Computed values

Crystal	Space group	Case	Theory	Remark	Result
BiAuSr	#186	-	r2SCAN+rVV10	-	net magnetic moment μ 0.00 Bohr magnetons per atom
Ba<sub>2</sub>SiSe<sub>4</sub>	#62	-	HSE06	-	calculated minimum direct band gap 3.10 eV
Sc<sub>2</sub>CuTlSe<sub>4</sub>	#160	-	r2SCANh	-	calculated band gap 1.41 eV
CaOHCl	#186	-	HSE06	-	calculated band gap 6.98 eV
as-grown Ge:Ga (Ga concentration 10^19.55 cm⁻³, growth at 900 °C)	-	-	VASP (PBEsol)	-	base-10 logarithm of the hole concentration per cm³ 19.55; log10 of the solubility limit in cm⁻³ 20.96
NaHf4Tc3Pd2	P4/mmm	(001) surface	r2SCAN	-	E<sub>surf</sub> 0.60 J m-2
Tb5Ni2Bi	I4/mcm	interstitial H	r2SCAN	4f moments left out	binding energy (BE) of one additional H atom 1.12 eV; effective volume of one added hydrogen atom 1.8 Å3; total magnetic moment of the cell with one extra H atom relative to the pristine cell 0.00 μ_B
PdLuAs	#189	-	r2SCAN	-	ρ 10.73 g/cm^3; energy above the convex hull of competing phases 27 meV per atom; E<sub>coh</sub> per atom 5.00 eV/atom; N(E<sub>F</sub>) 0.11 per eV per atom
CdHf<sub>2</sub>	#139	-	r2SCAN+rVV10	-	average volume per atom 21.3 Å3/atom
H in Rh at −1 GPa (c_Ir = 25 ppm, T = 150 °C)	-	-	PBE	positive pressure is hydrostatic tension	diffusion barrier 0.488 eV; trap binding energy -0.0127 eV
Si in Ge(001) at +1% strain under Te at Δμ = −0.08 eV	-	-	our DFT code (r2SCAN)	-	excess surface free energy per unit area 0.221 J m-2; chemical potential for surface clearing -0.928 eV; averaged surface stress -0.420 N/m; absolute chemical potential offset from the nearest phase boundary 0.85 eV; E<sub>seg</sub> -0.0977 eV
NiYLaI	#62	-	r2SCAN+rVV10	-	average volume per atom 28.5 Å3/atom